Simulation summary

Pd2GeS6 (C2/m, no. 12); rev-vdW-DF2; directionally averaged hole effective mass (harmonic mean): 0.909 mₑ
AlAgBaF6 (P312, no. 149); AM05 (remark: doubtful); directionally averaged hole effective mass (harmonic mean): 7.659 mₑ
BaSrZr2O6 (Imm2), -1% uniaxial strain along [100]; AM05 (remark: doubtful); directionally averaged hole effective mass (harmonic mean): 2.368 mₑ
Pb6SiO8 (F-43m); SG4; directionally averaged hole effective mass (harmonic mean): 2.337 mₑ